Relaxed structures from a DFT study of O on C's site at the triple Shockley stacking fault (5,3) on (0001) in SiC (P63mc); 4H polytype

They can include metastable forms, forms that only their symmetry keeps from distorting, and reference structures, such as a clean host or a free molecule. Many lattices were held, and may come from another functional. Learned potentials proposed many of the starting structures, and made any amorphous part.

A periodic cell with the fault and a point defect at one site (143 C, 1 O and 144 Si atoms), relaxed in r2SCAN:
288
Lattice="9.2277 -5.3276 0 0 10.6552 0 -1.538 -0.8879 30.1988" pbc="T T T"
Si 4.614 -2.664 0.003
Si 7.69 -2.664 0.003
Si 0 0 0.003
Si 3.076 0 0.003
Si 6.152 0 0.003
Si 1.538 2.664 0.003
Si 4.614 2.664 0.003
Si 7.69 2.663 0.003
Si 0 5.327 0.003
Si 3.076 5.327 0.002
Si 6.152 5.327 0.003
Si 1.538 7.991 0.003
C 4.613 -2.664 1.895
C 7.69 -2.664 1.895
C 0 0 1.895
C 3.076 0 1.895
C 6.152 0 1.894
C 1.538 2.664 1.895
C 4.614 2.664 1.895
C 7.69 2.664 1.895
C 0 5.327 1.895
C 3.076 5.328 1.894
C 6.152 5.328 1.895
C 1.538 7.991 1.895
Si 6.151 -3.551 2.518
Si 1.538 -0.888 2.519
Si 4.614 -0.888 2.519
Si 7.689 -0.888 2.519
Si 0 1.776 2.519
Si 3.077 1.776 2.518
Si 6.152 1.775 2.519
Si 1.538 4.44 2.519
Si 4.613 4.44 2.519
Si 7.689 4.439 2.519
Si 0 7.103 2.518
Si 3.076 7.103 2.519
C 6.15 -3.551 4.404
C 1.539 -0.888 4.405
C 4.615 -0.887 4.405
C 7.689 -0.887 4.405
C 0 1.777 4.405
C 3.077 1.777 4.404
C 6.152 1.775 4.405
C 1.539 4.44 4.405
C 4.613 4.44 4.405
C 7.689 4.439 4.405
C 0 7.102 4.404
C 3.076 7.102 4.405
Si 7.687 -4.438 5.033
Si 3.079 -1.778 5.035
Si 6.152 -1.776 5.038
Si 1.54 0.889 5.033
Si 4.614 0.888 5.038
Si 7.69 0.888 5.038
Si 6.149 3.55 5.034
Si 0 3.555 5.035
Si 3.076 3.552 5.038
Si 1.538 6.216 5.038
Si 4.614 6.216 5.038
Si 0 8.877 5.033
C 7.685 -4.437 6.924
C 3.08 -1.779 6.925
C 6.151 -1.776 6.932
C 1.542 0.891 6.924
C 4.613 0.888 6.932
C 7.689 0.888 6.932
C 6.147 3.549 6.924
C -0.001 3.557 6.925
C 3.075 3.552 6.932
C 1.537 6.216 6.932
C 4.614 6.216 6.932
C 0 8.874 6.924
Si 1.537 -0.888 7.536
Si 0 1.776 7.537
Si 7.689 4.439 7.536
Si 6.15 -3.551 7.557
Si 4.614 -0.887 7.557
Si 7.688 -0.888 7.557
Si 3.077 1.777 7.557
Si 6.152 1.775 7.557
Si 1.539 4.44 7.557
Si 4.613 4.441 7.557
Si -0.001 7.102 7.557
Si 3.075 7.102 7.557
C 6.154 -3.553 9.448
C 1.555 -0.898 9.43
C 4.613 -0.887 9.446
C 7.688 -0.888 9.446
C 0 1.796 9.43
C 3.073 1.774 9.448
C 6.152 1.775 9.446
C 1.538 4.439 9.446
C 4.613 4.44 9.446
C 7.669 4.428 9.43
C 0 7.106 9.448
C 3.075 7.102 9.446
Si -0.003 -0.001 9.792
Si 4.608 -2.662 10.074
Si 7.691 -2.659 10.073
Si 3.078 -0.004 10.073
Si 6.151 0 10.071
Si 1.536 2.668 10.073
Si 4.617 2.666 10.074
Si 7.685 2.663 10.072
Si -0.001 5.322 10.074
Si 3.076 5.327 10.071
Si 6.148 5.324 10.072
Si 1.543 7.99 10.073
C 4.613 -2.664 11.96
C 7.703 -2.678 11.96
C 3.052 -0.003 11.961
C 6.151 0 11.962
C 1.523 2.645 11.96
C 4.614 2.664 11.96
C 7.696 2.685 11.959
C -0.001 5.327 11.96
C 3.075 5.327 11.962
C 6.174 5.323 11.96
C 1.532 8.01 11.96
O 0.005 0.003 12.178
Si 7.618 -4.396 12.646
Si 3.078 -1.778 12.585
Si 6.151 -1.785 12.595
Si 1.604 0.926 12.647
Si 4.605 0.892 12.594
Si 7.697 0.893 12.594
Si 3.075 3.543 12.594
Si 0 3.555 12.585
Si 6.149 3.55 12.586
Si 1.529 6.219 12.595
Si 4.621 6.22 12.594
Si 0.002 8.795 12.646
C 7.692 -4.442 14.492
C 3.074 -1.775 14.476
C 6.153 -1.776 14.478
C 1.535 0.886 14.493
C 4.612 0.886 14.478
C 7.688 0.889 14.477
C -0.001 3.549 14.476
C 3.074 3.551 14.477
C 6.153 3.553 14.476
C 1.538 6.216 14.478
C 4.614 6.214 14.477
C 0 8.883 14.492
Si 6.146 -3.549 15.104
Si 1.538 -0.888 15.119
Si 4.615 -0.888 15.105
Si 7.687 -0.887 15.105
Si 0 1.776 15.119
Si 3.081 1.779 15.105
Si 6.151 1.773 15.105
Si 1.539 4.441 15.105
Si 4.611 4.44 15.105
Si 7.689 4.44 15.118
Si 0 7.097 15.104
Si 3.076 7.101 15.105
C 6.151 -3.552 16.992
C 1.539 -0.889 16.997
C 4.613 -0.889 16.991
C 7.69 -0.888 16.991
C 0 1.777 16.997
C 3.076 1.776 16.993
C 6.151 1.776 16.991
C 1.537 4.439 16.991
C 4.614 4.439 16.991
C 7.688 4.438 16.997
C -0.001 7.102 16.992
C 3.076 7.104 16.991
Si 4.612 -2.663 17.624
Si 7.688 -2.662 17.624
Si 0 0 17.622
Si 3.078 -0.001 17.625
Si 6.151 -0.001 17.62
Si 1.538 2.665 17.625
Si 4.615 2.664 17.624
Si 7.688 2.661 17.624
Si 0 5.326 17.624
Si 3.075 5.327 17.62
Si 6.149 5.327 17.624
Si 1.539 7.989 17.624
C 4.613 -2.664 19.515
C 7.689 -2.664 19.515
C 0 -0.001 19.515
C 3.076 0 19.516
C 6.152 0 19.513
C 1.539 2.663 19.516
C 4.614 2.664 19.515
C 7.69 2.663 19.515
C 0 5.327 19.515
C 3.076 5.327 19.513
C 6.151 5.328 19.516
C 1.538 7.99 19.516
Si 6.151 -3.552 20.14
Si 1.538 -0.888 20.139
Si 4.614 -0.888 20.139
Si 7.689 -0.888 20.139
Si 0 1.775 20.139
Si 3.076 1.776 20.14
Si 6.152 1.775 20.139
Si 1.538 4.439 20.139
Si 4.614 4.439 20.139
Si 7.69 4.439 20.139
Si 0 7.102 20.14
Si 3.076 7.103 20.139
C 6.152 -3.552 22.026
C 1.538 -0.889 22.026
C 4.614 -0.888 22.026
C 7.69 -0.889 22.026
C 0 1.775 22.026
C 3.076 1.775 22.026
C 6.152 1.775 22.026
C 1.538 4.439 22.026
C 4.614 4.439 22.026
C 7.69 4.439 22.026
C 0 7.103 22.026
C 3.076 7.103 22.026
Si 7.69 -4.44 22.652
Si 3.076 -1.777 22.651
Si 6.152 -1.777 22.652
Si 1.538 0.887 22.652
Si 4.614 0.887 22.652
Si 7.69 0.887 22.652
Si 0 3.551 22.651
Si 3.076 3.551 22.652
Si 6.152 3.551 22.651
Si 1.538 6.215 22.652
Si 4.614 6.215 22.652
Si 0 8.879 22.652
C 7.689 -4.441 24.538
C 3.076 -1.777 24.538
C 6.151 -1.777 24.538
C 1.538 0.887 24.538
C 4.614 0.887 24.538
C 7.689 0.887 24.538
C 0 3.551 24.538
C 3.076 3.551 24.538
C 6.152 3.551 24.538
C 1.538 6.215 24.538
C 4.613 6.215 24.538
C 0 8.878 24.538
Si 4.614 -2.665 25.169
Si 7.689 -2.665 25.169
Si 0 -0.001 25.169
Si 3.076 -0.001 25.169
Si 6.152 -0.001 25.169
Si 1.538 2.663 25.169
Si 4.614 2.663 25.169
Si 7.69 2.663 25.169
Si 0 5.327 25.169
Si 3.076 5.327 25.169
Si 6.152 5.327 25.169
Si 1.538 7.991 25.169
C 4.614 -2.664 27.061
C 7.69 -2.664 27.061
C 0 -0.001 27.061
C 3.076 -0.001 27.061
C 6.152 -0.001 27.061
C 1.538 2.663 27.061
C 4.614 2.663 27.061
C 7.69 2.663 27.061
C 0 5.327 27.061
C 3.076 5.327 27.061
C 6.152 5.327 27.061
C 1.538 7.991 27.061
Si 7.69 -4.44 27.685
Si 3.076 -1.776 27.685
Si 6.152 -1.777 27.685
Si 1.538 0.887 27.685
Si 4.614 0.887 27.685
Si 7.69 0.887 27.685
Si 0 3.551 27.684
Si 3.076 3.551 27.685
Si 6.152 3.551 27.685
Si 1.538 6.215 27.684
Si 4.614 6.215 27.685
Si 0 8.879 27.685
C 7.69 -4.44 29.571
C 3.076 -1.776 29.57
C 6.152 -1.776 29.57
C 1.538 0.888 29.57
C 4.614 0.888 29.57
C 7.69 0.888 29.57
C 0 3.551 29.57
C 3.076 3.552 29.57
C 6.152 3.552 29.571
C 1.538 6.215 29.57
C 4.614 6.215 29.571
C 0 8.879 29.571

A periodic cell with the fault and a point defect at one site (143 C, 1 O and 144 Si atoms), relaxed in r2SCAN:
288
Lattice="9.2277 -5.3276 0 0 10.6552 0 -1.538 -0.8879 30.1988" pbc="T T T"
Si 7.688 -2.665 0.008
Si 3.074 -0.001 0.008
Si 6.15 -0.001 0.009
Si 9.226 -0.001 0.009
Si 1.536 2.663 0.008
Si 4.612 2.663 0.008
Si 7.688 2.663 0.008
Si 3.074 5.327 0.009
Si 6.15 5.327 0.008
Si 9.226 5.327 0.009
Si 1.537 7.991 0.009
Si 4.612 7.991 0.009
C 4.61 -2.666 1.902
C 7.686 -2.666 1.902
C -0.004 -0.002 1.903
C 3.072 -0.002 1.902
C 6.148 -0.003 1.903
C 1.534 2.662 1.902
C 4.61 2.661 1.902
C 7.686 2.662 1.902
C -0.004 5.325 1.902
C 3.072 5.326 1.903
C 6.148 5.325 1.902
C 1.534 7.989 1.902
Si 6.148 -3.554 2.526
Si 1.534 -0.89 2.526
Si 4.609 -0.891 2.527
Si 7.686 -0.891 2.527
Si -0.004 1.773 2.526
Si 3.072 1.773 2.526
Si 6.148 1.773 2.526
Si 1.533 4.437 2.527
Si 4.609 4.437 2.526
Si 7.686 4.437 2.526
Si -0.004 7.101 2.526
Si 3.072 7.102 2.527
C 6.146 -3.556 4.413
C 1.531 -0.891 4.415
C 4.607 -0.892 4.415
C 7.684 -0.893 4.415
C -0.006 1.771 4.415
C 3.069 1.772 4.413
C 6.146 1.771 4.413
C 1.531 4.435 4.415
C 4.607 4.436 4.413
C 7.683 4.436 4.414
C -0.006 7.1 4.413
C 3.069 7.101 4.415
Si 7.683 -4.443 5.044
Si 3.067 -1.779 5.049
Si 6.145 -1.78 5.045
Si 1.532 0.884 5.046
Si 4.607 0.884 5.044
Si 7.684 0.883 5.044
Si -0.006 3.545 5.049
Si 3.069 3.547 5.044
Si 6.144 3.547 5.043
Si 1.531 6.211 5.045
Si 4.607 6.212 5.044
Si -0.006 8.875 5.044
C 7.68 -4.446 6.939
C 3.063 -1.777 6.947
C 6.144 -1.781 6.937
C 1.531 0.884 6.941
C 4.604 0.883 6.936
C 7.683 0.881 6.937
C -0.008 3.541 6.947
C 3.067 3.546 6.936
C 6.14 3.544 6.935
C 1.53 6.211 6.937
C 4.605 6.212 6.937
C -0.01 8.873 6.939
Si 6.141 -3.555 7.563
Si 1.521 -0.888 7.567
Si 4.607 -0.891 7.564
Si 7.681 -0.894 7.565
Si -0.008 1.76 7.567
Si 3.07 1.772 7.566
Si 6.143 1.767 7.56
Si 1.532 4.435 7.564
Si 4.602 4.436 7.561
Si 7.676 4.431 7.552
Si -0.008 7.096 7.563
Si 3.066 7.099 7.565
C 4.607 -0.892 9.446
C 6.143 1.765 9.445
C 1.532 4.435 9.446
C 4.601 4.436 9.445
C 7.667 4.426 9.445
C 6.143 -3.556 9.45
C 1.513 -0.885 9.477
C 7.684 -0.896 9.451
C -0.009 1.752 9.477
C 3.067 1.771 9.454
C -0.007 7.098 9.45
C 3.066 7.102 9.451
Si -0.038 -0.022 10.012
Si 4.602 -2.662 10.08
Si 7.682 -2.666 10.077
Si 3.074 -0.007 10.078
Si 6.145 -0.007 10.081
Si 7.674 2.647 10.07
Si 1.531 2.665 10.078
Si 4.613 2.663 10.077
Si -0.004 5.316 10.08
Si 3.067 5.325 10.081
Si 6.13 5.322 10.07
Si 1.532 7.986 10.077
O -0.23 -0.134 11.864
C 3.116 -0.028 11.943
C 1.534 2.712 11.943
C 4.617 -2.663 11.963
C 7.707 -2.69 11.96
C 6.165 -0.007 11.966
C 4.628 2.672 11.952
C 7.68 2.658 11.956
C 0.002 5.33 11.963
C 3.077 5.342 11.966
C 6.142 5.321 11.956
C 1.524 8.019 11.96
Si 7.616 -4.426 12.597
Si 3.081 -1.776 12.586
Si 6.155 -1.782 12.596
Si 4.615 0.905 12.607
Si 7.695 0.879 12.594
Si 3.092 3.544 12.607
Si 6.146 3.548 12.588
Si 0.002 3.556 12.586
Si 1.534 6.221 12.596
Si 4.609 6.224 12.594
Si -0.024 8.809 12.596
Si 1.952 1.127 12.763
C 7.714 -4.449 14.449
C 0.004 8.905 14.449
C 3.082 -1.768 14.474
C 6.164 -1.775 14.476
C 1.542 0.89 14.534
C 4.64 0.884 14.49
C 7.701 0.894 14.476
C 0.01 3.553 14.474
C 3.086 3.576 14.49
C 6.158 3.555 14.476
C 1.545 6.225 14.476
C 4.625 6.222 14.476
Si 6.162 -3.547 15.09
Si 1.545 -0.882 15.108
Si 4.629 -0.883 15.108
Si 7.698 -0.882 15.104
Si 0.009 1.778 15.108
Si 3.103 1.791 15.091
Si 6.165 1.775 15.112
Si 7.695 4.442 15.104
Si 1.55 4.451 15.108
Si 4.62 4.451 15.112
Si 0.009 7.109 15.09
Si 3.085 7.107 15.104
C 6.168 -3.549 16.981
C 1.548 -0.885 16.99
C 4.624 -0.885 16.992
C 7.7 -0.881 16.989
C 0.008 1.783 16.99
C 3.095 1.787 16.995
C 6.164 1.784 16.995
C 1.545 4.446 16.991
C 4.627 4.446 16.995
C 7.701 4.446 16.985
C 0.01 7.116 16.981
C 3.087 7.108 16.989
Si 4.625 -2.66 17.618
Si 7.701 -2.656 17.621
Si 0.012 0.007 17.616
Si 3.088 0.008 17.619
Si 6.161 0.006 17.619
Si 1.551 2.67 17.619
Si 4.627 2.671 17.628
Si 7.7 2.671 17.621
Si 0.009 5.335 17.618
Si 3.086 5.332 17.619
Si 6.163 5.333 17.621
Si 1.55 7.997 17.621
C 4.624 -2.661 19.512
C 7.698 -2.658 19.514
C 0.009 0.005 19.511
C 3.085 0.005 19.514
C 6.16 0.006 19.513
C 1.547 2.669 19.514
C 4.625 2.67 19.52
C 7.7 2.67 19.514
C 0.008 5.335 19.512
C 3.085 5.332 19.513
C 6.163 5.334 19.514
C 1.547 7.996 19.514
Si 6.161 -3.547 20.139
Si 1.547 -0.883 20.137
Si 4.622 -0.884 20.137
Si 7.698 -0.882 20.138
Si 0.009 1.781 20.137
Si 3.085 1.781 20.138
Si 6.161 1.781 20.14
Si 1.546 4.445 20.137
Si 4.623 4.445 20.139
Si 7.7 4.445 20.138
Si 0.009 7.109 20.139
Si 3.085 7.107 20.138
C 6.159 -3.548 22.027
C 1.544 -0.884 22.026
C 4.621 -0.884 22.025
C 7.697 -0.884 22.026
C 0.007 1.78 22.026
C 3.083 1.78 22.027
C 6.16 1.779 22.027
C 1.545 4.444 22.025
C 4.621 4.445 22.027
C 7.697 4.444 22.026
C 0.007 7.108 22.027
C 3.083 7.108 22.026
Si 7.696 -4.436 22.653
Si 3.082 -1.772 22.652
Si 6.158 -1.772 22.652
Si 1.544 0.892 22.652
Si 4.62 0.891 22.652
Si 7.697 0.892 22.653
Si 0.007 3.555 22.652
Si 3.082 3.556 22.652
Si 6.158 3.556 22.652
Si 1.545 6.219 22.652
Si 4.62 6.22 22.653
Si 0.007 8.883 22.652
C 7.694 -4.437 24.54
C 3.08 -1.773 24.54
C 6.156 -1.773 24.54
C 1.542 0.89 24.54
C 4.618 0.89 24.54
C 7.694 0.89 24.541
C 0.004 3.554 24.54
C 3.08 3.554 24.54
C 6.156 3.554 24.54
C 1.543 6.218 24.54
C 4.618 6.218 24.541
C 0.004 8.882 24.54
Si 4.618 -2.661 25.171
Si 7.694 -2.661 25.171
Si 0.004 0.002 25.171
Si 3.08 0.002 25.171
Si 6.156 0.002 25.171
Si 1.542 2.666 25.171
Si 4.618 2.666 25.171
Si 7.694 2.666 25.171
Si 0.004 5.33 25.171
Si 3.08 5.33 25.171
Si 6.156 5.33 25.171
Si 1.542 7.994 25.171
C 4.616 -2.663 27.065
C 7.691 -2.663 27.065
C 0.002 0.001 27.065
C 3.077 0.001 27.065
C 6.153 0.001 27.065
C 1.539 2.665 27.065
C 4.615 2.665 27.065
C 7.691 2.665 27.065
C 0.002 5.329 27.065
C 3.077 5.328 27.065
C 6.153 5.328 27.065
C 1.539 7.992 27.065
Si 7.691 -4.439 27.689
Si 3.077 -1.775 27.689
Si 6.153 -1.775 27.689
Si 1.539 0.889 27.689
Si 4.615 0.889 27.689
Si 7.691 0.888 27.689
Si 0.001 3.552 27.689
Si 3.077 3.552 27.689
Si 6.153 3.552 27.689
Si 1.539 6.216 27.689
Si 4.615 6.216 27.689
Si 0.001 8.88 27.689
C 7.689 -4.44 29.576
C 3.075 -1.777 29.576
C 6.151 -1.777 29.576
C 1.537 0.887 29.576
C 4.613 0.887 29.576
C 7.689 0.887 29.576
C -0.001 3.551 29.576
C 3.075 3.551 29.576
C 6.151 3.551 29.576
C 1.537 6.215 29.576
C 4.613 6.215 29.576
C -0.001 8.879 29.576

A periodic cell with the fault and a point defect at one site (143 C, 1 O and 144 Si atoms), relaxed in r2SCAN:
288
Lattice="9.2277 -5.3276 0 0 10.6552 0 -1.538 -0.8879 30.1988" pbc="T T T"
Si 4.618 -2.666 0.009
Si 7.693 -2.666 0.009
Si 0.004 -0.002 0.009
Si 3.08 -0.002 0.009
Si 6.156 -0.002 0.009
Si 1.541 2.662 0.009
Si 4.618 2.662 0.009
Si 7.693 2.662 0.009
Si 0.004 5.325 0.009
Si 3.079 5.325 0.009
Si 6.155 5.325 0.009
Si 1.542 7.989 0.009
C 4.62 -2.667 1.902
C 7.696 -2.667 1.902
C 0.006 -0.003 1.903
C 3.082 -0.003 1.902
C 6.158 -0.003 1.903
C 1.544 2.66 1.902
C 4.62 2.66 1.903
C 7.696 2.661 1.902
C 0.006 5.324 1.903
C 3.082 5.324 1.903
C 6.158 5.324 1.902
C 1.544 7.988 1.902
Si 6.158 -3.555 2.526
Si 1.544 -0.891 2.526
Si 4.62 -0.891 2.526
Si 7.697 -0.892 2.527
Si 0.006 1.772 2.527
Si 3.082 1.772 2.526
Si 6.158 1.773 2.527
Si 1.544 4.436 2.527
Si 4.621 4.436 2.527
Si 7.696 4.436 2.527
Si 0.006 7.1 2.526
Si 3.082 7.1 2.526
C 6.161 -3.557 4.413
C 1.547 -0.893 4.415
C 4.623 -0.892 4.413
C 7.699 -0.893 4.416
C 0.008 1.771 4.415
C 3.084 1.771 4.413
C 6.161 1.773 4.415
C 1.545 4.434 4.415
C 4.623 4.435 4.415
C 7.699 4.435 4.415
C 0.008 7.099 4.413
C 3.084 7.098 4.413
Si 7.698 -4.444 5.046
Si 3.086 -1.782 5.043
Si 6.161 -1.781 5.045
Si 1.547 0.884 5.044
Si 4.623 0.884 5.045
Si 7.699 0.883 5.045
Si 0.009 3.545 5.049
Si 3.085 3.547 5.045
Si 6.163 3.548 5.049
Si 1.546 6.21 5.045
Si 4.623 6.211 5.045
Si 0.009 8.874 5.044
C 7.699 -4.445 6.941
C 3.09 -1.784 6.935
C 6.163 -1.783 6.937
C 1.55 0.881 6.939
C 4.625 0.884 6.937
C 7.701 0.882 6.937
C 0.01 3.54 6.947
C 3.087 3.545 6.937
C 6.167 3.549 6.947
C 1.547 6.208 6.937
C 4.626 6.209 6.936
C 0.012 8.872 6.939
Si 6.16 -3.557 7.566
Si 1.553 -0.897 7.553
Si 4.628 -0.893 7.561
Si 7.698 -0.893 7.564
Si 0.01 1.76 7.567
Si 3.089 1.771 7.563
Si 6.164 1.77 7.565
Si 1.549 4.432 7.565
Si 4.623 4.436 7.564
Si 7.709 4.439 7.568
Si 0.01 7.095 7.563
Si 3.087 7.093 7.56
C 1.562 -0.902 9.445
C 4.63 -0.893 9.444
C 7.698 -0.894 9.447
C 4.623 4.435 9.447
C 3.088 7.091 9.444
C 6.162 -3.558 9.454
C 0.012 1.751 9.477
C 3.087 1.77 9.45
C 6.164 1.773 9.451
C 1.546 4.43 9.451
C 7.717 4.441 9.477
C 0.01 7.097 9.45
Si 0.039 -0.023 10.012
Si 4.616 -2.666 10.077
Si 7.699 -2.664 10.078
Si 3.1 -0.009 10.071
Si 6.163 -0.004 10.08
Si 1.549 2.659 10.077
Si 4.627 2.664 10.08
Si 7.698 2.656 10.077
Si 0.006 5.316 10.08
Si 3.085 5.32 10.08
Si 6.157 5.319 10.078
Si 1.557 7.974 10.071
C 7.695 -2.615 11.943
O 0.233 -0.134 11.865
C 6.113 5.298 11.945
C 4.603 -2.659 11.953
C 3.088 -0.008 11.957
C 6.151 0.012 11.966
C 1.523 2.634 11.96
C 4.613 2.663 11.963
C 7.706 2.689 11.959
C 0 5.327 11.963
C 3.064 5.321 11.966
C 1.551 7.984 11.956
Si 3.084 -1.781 12.586
Si 6.137 -1.783 12.607
Si 1.613 0.897 12.597
Si 4.62 0.895 12.595
Si 7.696 0.892 12.596
Si 3.075 3.544 12.596
Si 6.149 3.549 12.587
Si 0 3.554 12.587
Si 1.534 6.205 12.594
Si 4.612 6.229 12.607
Si 0.029 8.803 12.599
Si 7.289 -4.207 12.756
C 1.516 0.876 14.45
C 7.686 -4.44 14.532
C 3.071 -1.774 14.476
C 6.143 -1.755 14.49
C 4.605 0.892 14.476
C 7.684 0.895 14.475
C -0.008 3.55 14.474
C 3.065 3.551 14.476
C 6.148 3.557 14.474
C 1.529 6.219 14.476
C 4.59 6.21 14.49
C -0.002 8.902 14.451
Si 6.127 -3.539 15.092
Si 1.534 -0.887 15.105
Si 4.609 -0.879 15.111
Si 7.679 -0.88 15.108
Si -0.007 1.775 15.108
Si 3.068 1.778 15.09
Si 6.144 1.777 15.104
Si 1.531 4.443 15.104
Si 4.601 4.442 15.108
Si 7.686 4.443 15.108
Si -0.007 7.107 15.09
Si 3.065 7.101 15.111
C 6.135 -3.544 16.995
C 1.529 -0.884 16.986
C 4.603 -0.884 16.995
C 7.685 -0.884 16.991
C -0.006 1.78 16.99
C 3.062 1.776 16.981
C 6.143 1.778 16.989
C 1.53 4.444 16.989
C 4.606 4.44 16.991
C 7.682 4.44 16.99
C -0.009 7.113 16.981
C 3.065 7.109 16.994
Si 4.603 -2.659 17.628
Si 7.679 -2.66 17.619
Si -0.009 0.004 17.616
Si 3.067 0.002 17.621
Si 6.144 0.002 17.619
Si 1.528 2.669 17.621
Si 4.605 2.665 17.618
Si 7.68 2.667 17.621
Si -0.007 5.332 17.618
Si 3.069 5.331 17.619
Si 6.142 5.334 17.619
Si 1.53 7.996 17.621
C 4.605 -2.66 19.519
C 7.684 -2.661 19.514
C -0.007 0.003 19.511
C 3.068 0.004 19.514
C 6.145 0.002 19.513
C 1.532 2.667 19.514
C 4.606 2.664 19.512
C 7.683 2.665 19.514
C -0.006 5.332 19.512
C 3.07 5.331 19.513
C 6.146 5.33 19.514
C 1.53 7.995 19.514
Si 6.145 -3.549 20.138
Si 1.531 -0.885 20.138
Si 4.607 -0.885 20.139
Si 7.684 -0.885 20.137
Si -0.006 1.778 20.137
Si 3.069 1.778 20.139
Si 6.145 1.777 20.137
Si 1.532 4.443 20.138
Si 4.608 4.442 20.137
Si 7.683 4.442 20.137
Si -0.007 7.106 20.139
Si 3.069 7.106 20.14
C 6.148 -3.55 22.027
C 1.533 -0.886 22.026
C 4.609 -0.885 22.027
C 7.686 -0.886 22.025
C -0.004 1.777 22.026
C 3.072 1.778 22.027
C 6.147 1.778 22.026
C 1.533 4.441 22.026
C 4.609 4.441 22.025
C 7.686 4.441 22.026
C -0.004 7.105 22.027
C 3.071 7.105 22.027
Si 7.686 -4.438 22.652
Si 3.072 -1.774 22.653
Si 6.148 -1.774 22.652
Si 1.534 0.889 22.653
Si 4.61 0.89 22.653
Si 7.686 0.889 22.652
Si -0.004 3.553 22.652
Si 3.072 3.553 22.652
Si 6.148 3.553 22.652
Si 1.534 6.217 22.653
Si 4.61 6.217 22.652
Si -0.004 8.881 22.653
C 7.688 -4.439 24.54
C 3.074 -1.775 24.541
C 6.15 -1.775 24.54
C 1.536 0.888 24.54
C 4.612 0.889 24.541
C 7.687 0.888 24.54
C -0.002 3.552 24.54
C 3.074 3.552 24.54
C 6.15 3.552 24.54
C 1.535 6.216 24.541
C 4.611 6.216 24.54
C -0.002 8.88 24.541
Si 4.612 -2.664 25.171
Si 7.688 -2.664 25.171
Si -0.002 0 25.171
Si 3.074 0 25.171
Si 6.15 0 25.171
Si 1.536 2.664 25.171
Si 4.612 2.664 25.171
Si 7.688 2.664 25.171
Si -0.002 5.328 25.171
Si 3.074 5.328 25.171
Si 6.15 5.328 25.171
Si 1.536 7.992 25.171
C 4.615 -2.664 27.065
C 7.69 -2.664 27.065
C 0.001 -0.001 27.065
C 3.076 0 27.065
C 6.152 0 27.065
C 1.538 2.663 27.065
C 4.614 2.663 27.065
C 7.69 2.663 27.065
C 0 5.327 27.065
C 3.076 5.327 27.065
C 6.152 5.327 27.065
C 1.538 7.991 27.065
Si 7.691 -4.44 27.689
Si 3.077 -1.777 27.689
Si 6.153 -1.776 27.689
Si 1.539 0.887 27.689
Si 4.615 0.887 27.689
Si 7.69 0.887 27.689
Si 0.001 3.551 27.689
Si 3.077 3.551 27.689
Si 6.153 3.551 27.689
Si 1.539 6.215 27.689
Si 4.615 6.215 27.689
Si 0.001 8.879 27.689
C 7.693 -4.442 29.576
C 3.079 -1.778 29.577
C 6.155 -1.778 29.576
C 1.541 0.886 29.576
C 4.617 0.886 29.576
C 7.693 0.886 29.576
C 0.003 3.55 29.576
C 3.079 3.55 29.576
C 6.155 3.55 29.576
C 1.541 6.214 29.577
C 4.617 6.214 29.576
C 0.003 8.878 29.576
